{"compound": "S2As2O9", "space_group": "P21/c", "system": "at 2 GPa", "method": "r2SCAN+D3(BJ)", "lowest zone-center optical phonon frequency (negative if imaginary) [cm-1]": 30.45}
{"compound": "Ca5In", "space_group": "C2/m", "method": "PET-OMat-S (machine-learned potential)", "lowest zone-center optical phonon frequency (negative if imaginary) [cm-1]": 50.76}
{"compound": "C7H7N5O2S", "space_group": "P-1", "system": "at a pressure of 6 GPa", "method": "rVV10", "lowest zone-center optical phonon frequency (negative if imaginary) [cm-1]": 71.12}
{"compound": "ZrNi2Sb2", "space_group": "I4/mmm", "method": "PET-OMat-S (machine-learned potential)", "lowest zone-center optical phonon frequency (negative if imaginary) [cm-1]": 77.69}
{"compound": "HgCdSeTe", "space_group": "R3m", "system": "with the lattice vectors of HgMgSeTe", "method": "DFT-PBEsol", "lowest zone-center optical phonon frequency (negative if imaginary) [cm-1]": 20.35}
{"compound": "SnGeAs2", "space_group": "I-42d", "method": "DFT-PBEsol", "lowest zone-center optical phonon frequency (negative if imaginary) [cm-1]": 31.79}
{"compound": "Fe8Co3Pt2Ni3", "space_group": "Amm2", "method": "PET-OMat-S (machine-learned potential)", "lowest zone-center optical phonon frequency (negative if imaginary) [cm-1]": 70.88}
{"compound": "Al6N2P3Sb", "space_group": "Pm", "method": "MACE-MPA-0 (machine-learned potential)", "lowest zone-center optical phonon frequency (negative if imaginary) [cm-1]": 67.92}
{"compound": "Ir4CuAl3", "space_group": "Pmmm", "method": "SevenNet-0 (machine-learned potential)", "lowest zone-center optical phonon frequency (negative if imaginary) [cm-1]": 52.14}
{"compound": "Sc4Pt2PdCu", "space_group": "R-3m", "method": "PET-OMat-S (machine-learned potential)", "lowest zone-center optical phonon frequency (negative if imaginary) [cm-1]": 53.76}
{"compound": "Mg3TiRh4", "space_group": "P4/mmm", "method": "DFT-PBEsol", "lowest zone-center optical phonon frequency (negative if imaginary) [cm-1]": 123.3}
{"compound": "HfTa4Fe", "space_group": "C2/m", "method": "DFT-PBEsol", "lowest zone-center optical phonon frequency (negative if imaginary) [cm-1]": 92.27}
{"compound": "HfMn2P2", "space_group": "I4/mmm", "method": "hybrid DFT (HSE06)", "lowest zone-center optical phonon frequency (negative if imaginary) [cm-1]": 120.3}
{"compound": "FePd3Cu", "space_group": "Cmcm", "method": "MACE-MPA-0 (machine-learned potential)", "lowest zone-center optical phonon frequency (negative if imaginary) [cm-1]": 92.15}
{"compound": "Li2ScInS4", "space_group": "P222_1", "method": "MACE-MPA-0 (machine-learned potential)", "lowest zone-center optical phonon frequency (negative if imaginary) [cm-1]": 67.21}
{"compound": "TaSn4S6Se4", "space_group": "P3m1", "method": "rVV10", "lowest zone-center optical phonon frequency (negative if imaginary) [cm-1]": 14.20}
{"compound": "coronene (C24H12)", "system": "at a pressure of 2 GPa", "method": "r2SCAN+D3(BJ)", "lowest zone-center optical phonon frequency (negative if imaginary) [cm-1]": 50.84}
{"compound": "spinel-type dilithium molybdate", "method": "DFT-PBEsol", "lowest zone-center optical phonon frequency (negative if imaginary) [cm-1]": 123.6}
{"compound": "Cu2ZnIn2Se5", "space_group": "Cm", "method": "MACE-MPA-0+D3(BJ) (machine-learned potential)", "lowest zone-center optical phonon frequency (negative if imaginary) [cm-1]": 36.63}
{"compound": "ZnPb4S5", "space_group": "R-3m", "method": "MACE-MPA-0 (machine-learned potential)", "lowest zone-center optical phonon frequency (negative if imaginary) [cm-1]": -47.50}
{"compound": "AgCuAuSn", "space_group": "Pmmm", "method": "SG4", "lowest zone-center optical phonon frequency (negative if imaginary) [cm-1]": 57.95}
{"compound": "V5CN4", "space_group": "R-3m", "method": "MACE-MPA-0 (machine-learned potential)", "lowest zone-center optical phonon frequency (negative if imaginary) [cm-1]": 35.39}
{"compound": "Sc2PtAl4Sn2", "space_group": "I4/mmm", "method": "SevenNet-0 (machine-learned potential)", "lowest zone-center optical phonon frequency (negative if imaginary) [cm-1]": 35.78}
{"compound": "H8NC3Cl", "space_group": "P2_1/c", "method": "DFT-PBEsol", "lowest zone-center optical phonon frequency (negative if imaginary) [cm-1]": 33.61, "orientationally averaged electronic relative permittivity εr,∞": 2.570, "long-wavelength refractive index n∞ averaged over polarisation directions": 1.603}